Calculations on MnFeNi2 (Pmm2) (-3.6% uniaxial strain along [100]) with PBEsol (remark: doubtful) yield a net spin moment of 0.98 μB/atom.
Calculations on trigonal S7SeSn2V2 (P3m1) (-2% uniaxial strain along [11-20]) with PBE+D3(BJ) yield a net spin moment of 0.17 μB/atom.
With TASK, we obtain for MnS (R-3m) a net spin moment of 0.00 μB/atom.
Calculations on tetragonal BaO6RuSrTi (P4mm) (-2.25% biaxial strain in the (110) plane) with vdW-DF2 (remark: doubtful) yield a net spin moment of 0.05 μB/atom.